Calculated properties

Calculations on interstitial F next to interstitial H in monoclinic HfO2 (P21/c) (net spin 1 μB at charge +1 and 0 μB at charge 0) with HISS (remark: such barriers missed their lab check, and real ones can be far lower) yield a classical capture barrier from the configuration-coordinate curves (electron capture at charge +1) of 1.69 eV and a Marcus capture barrier (electron capture at charge +1) of 1.73 eV.
With r²SCAN with semicore states, we obtain for an In atom (bonded to 4 O at 2.03 to 2.08 Å) in amorphous-phase In2O3 (defect-free, melt-quenched sample 2) (remark: such values missed their lab check, which had only other elements; a learned potential made the glass) a quadrupole coupling C_Q of ¹¹⁵In of 333 MHz.